DFT-r2SCAN gives a substitutional Mn impurity at the Ga site paired with a substitutional B impurity at the Ga site in gallium(III) nitride (charge 0, C1 symmetry, local vibrational mode: the 9th highest of 9, in a phonon gap) a fractional contribution to the mode kinetic energy from a Mn atom in the neighbourhood of the defect of 0.03 and a modal KE fraction (N neighbour, 1.68 Å from defect B) of 0.03. DFT-PBEsol gives the band of the O-H stretch of OH bonded to Si (one mode per cell) at the reacting site after the step O-H* + SiMe3(NMe2) → O-SiMe3* + HNMe2 on α-cristobalite SiO$_{2}$(101) surface with 4.9 single silanol groups per nm² (1.6 nm² supercell) (remark: not checked against measurements; the product may have lower forms) an IR intensity per cell from the dynamic dipole normal to the surface of 13 km/mol. PBEsol ΔSCF on r²SCAN geometries predicts that the C self-interstitial paired with a substitutional Al impurity at the Si site in 4H-silicon carbide (4H polytype, charge +1, on the Si site with 4 C at 1.89 to 1.90 Å and the C site with 4 Si at 1.89 Å, atom: Al with 5 C at 1.93 to 2.46 Å, part of the defect) (remark: such values missed their lab check, which had only other elements) has an Al 2p core-level binding energy shift relative to substitutional Al on the Si site in charge state -1 of 1.38 eV. r²SCAN with semicore states gives an O atom (bonded to 3 In and 1 Ga at 1.99 to 2.20 Å) in amorphous In-Ga oxide (In:Ga = 1:2) (defect-free, quenched sample 4) (remark: such values missed their lab check; a learned potential made the glass) a ¹⁷O NMR quadrupolar coupling parameter C_Q of -1.39 MHz. ωB97M-V//r²SCAN+rVV10 gives the reaction O-H* + VOCl3 → O-VOCl2* + HCl (first ligand exchange) on m-HfO$_{2}$(-111) surface with mixed hydroxylation, 2.3 bridging and 2.3 terminal OH per nm² (surface cell area 1.31 nm²) (remark: not checked against measurements) an adsorption energy before reaction (negative if bound) of -1.75 eV, an E(separated products) − E(separated reactants) of -1.19 eV and a reaction energy at the most stable site found, from separated reactants to separated products of -1.83 eV. r²SCAN+rVV10 predicts that the etch step *OH + *OH → *O + H2O(g) (H2O forming from OH and a neighbouring OH; once the site has reacted with 2 HBr) on pristine (1-102) facet of α-Al$_{2}$O$_{3}$ (1.22 nm² supercell) (remark: not checked against measurements; includes a rearrangement after desorption) has a desorption energy E$_{des}$ of the volatile product of 1.59 eV. RPBE predicts that vacancy-mediated diffusion of substitutional Si paired with a vacancy on the Ni sublattice along the Σ3 (111)[1-10] symmetric tilt boundary of CsCl-type NiAl (remark: not checked against measurements; the defect's lowest form includes an antisite, and might come apart) has an energy change on moving the defect from bulk NiAl to the boundary (negative if energetically favourable) of -1.23 eV. r²SCAN+rVV10 with HSE06 band edges gives interstitial Pt in As2Se3 in C2/m (remark: a lower state may be missing; this method missed its lab check on levels) a ZPL (h⁺ capture at q = +1) of 0.70 eV. transition-state theory on HSE06-D3(BJ)//r²SCAN+rVV10 with a ωB97M-V cluster correction predicts that the etch step (*Ge)2(*GeH)Ge(OH) + HF(g) + HF(g) → (*Ge)(*GeH)GeF(OH) + *GeH + HF(g) (HF breaking the Ge-Ge back bond, with a second HF as the proton's relay) on OH/H-terminated Ge(100)-(2×1) (one of each per dimer, all OH on one side of the row) (at the Ge whose 2.44 Å bond ruptures, initially bound to O at 1.80 Å and to Ge at 2.44, 2.45 and 2.52 Å, lateral cell area 1.28 nm²) (remark: r2SCAN+rVV10 missed its lab check on barriers; the relay never takes the proton) has a log10 of the rate constant in s⁻¹ for reaction from the adsorbed state at 25 °C of -21.3, a log10 of the rate constant in s⁻¹ for reaction from the adsorbed state at 250 °C of -6.2 and a log10 of the rate constant in s⁻¹ for reaction from the adsorbed state at 600 °C of 1.9. DFT-HSE06 gives V_Si with 2 H atoms added, near the interface of Si$_{2}$N$_{2}$O on Si(001) (z = 3.5 Å into Si, with z = 0 at interface 1) (remark: one site in one model; one charge is only metastable; this method missed its lab check) a -1/-2 trap level above the silicon valence band edge of 1.31 eV. PBEsol at r²SCAN's lattice predicts that H in an interstitial position paired with a substitutional Ti impurity at the Hf site in hafnium orthosilicate in I4$_{1}$/amd (charge 0, C1 symmetry, local vibrational mode: the 2nd highest of 3, in a phonon gap) (remark: its lab check passed, but had no case like this) has a harmonic vibrational frequency of 785 cm-1. LDA on r²SCAN+rVV10 geometries gives a slab model of the orthorhombic Pca21 HfO$_{2}$ (100) surface (free-standing, 6 cation layers) (c-polar, 1×2 surface cell (51 Å²), clean faces, 2 In_Hf + 1 V_O, in the middle of the film) (remark: not checked against measurements; the doped film is only metastable; includes a rearrangement of a face) a solution energy per In, taking up bixbyite In$_{2}$O$_{3}$ and giving off monoclinic HfO$_{2}$ of 0.818 eV per In and an absolute value of the change in the vacuum potential jump on dopant incorporation of 0.33 eV.